First-principles data

When interstitial Cu in monoclinic HfO2 (P21/c) (charge +3, atom: Hf with 7 O at 2.03 to 2.21 Å and 1 Cu at 2.58 Å, 2.6 Å from the defect) is calculated with PBEsol ΔSCF on r2SCAN geometries (remark: such values missed their lab check, which had only other elements; the frozen core may make Hf's shifts 10 to 20% too large), the Hf 4f core-level shift relative to the perfect crystal is 0.63 eV.